Simulation summary

Calculations on one triplet O2 molecule in a-SiO_x with x = 1.5 (simulation cell: Si44O66) (lowest-energy interstitial site of one cell, centre 3.03 Å from the nearest pristine host atom, shortest nonbonded contact O···O 3.10 Å, static configuration) with r2SCAN+rVV10 (remark: the glass is a bond-switching model; the search can miss sites where the gas takes an electron or reacts) yield a net Bader charge on the molecule of -0.01 e, a molecular spin moment ratio μ_mol/μ_free of 0.99, a bond length r of the molecule of 1.224 Å, a largest shift in position of a host atom of 0.03 Å and a glass strain energy of 0.00 eV.
With r2SCAN+rVV10, we obtain for one N2 molecule in boron-doped amorphous silica (4 B per 15 Si, Si30B8O72 supercell) (at rest in the lowest-energy site of one cell, centered 3.21 Å from the nearest atom of the pristine glass, shortest contact N–B 3.11 Å) (remark: the glass is a bond-switching model) a net Bader charge on the molecule of -0.01 e, a bond length r of the molecule of 1.112 Å, a largest shift in position of a host atom of 0.04 Å and a glass strain energy of 0.00 eV.
With r2SCAN+rVV10, we obtain for one HF molecule in GeSe2 (amorphous) (at rest in the lowest-energy site of one cell, centered 2.66 Å from the nearest atom of the pristine glass, shortest contact H–Se 2.13 Å) (remark: a learned potential made the glass) a net Bader charge on the molecule of -0.11 e, a bond length r of the molecule of 0.968 Å, a largest shift in position of a host atom of 0.40 Å and a glass strain energy of 0.10 eV.
Calculations on one N2 molecule in InGaZnO4 (amorphous) (guest at the saddle point, in the migration bottleneck of one glass model, centred 1.98 Å from the nearest atom before gas insertion, tightest contact N to O 1.60 Å) with r2SCAN+rVV10 (remark: a learned potential made the glass; bonds of the glass change; the gas reacts beyond the saddle; the gas is partly an ion, which semilocal DFT favours; a lower path may be missing) yield a net Bader charge on the molecule of -0.42 e, a bond length r of the molecule of 1.167 Å, a largest shift in position of a host atom of 1.46 Å, a glass strain energy of 2.81 eV and a residual deformation energy of the host after guest removal of 0.16 eV.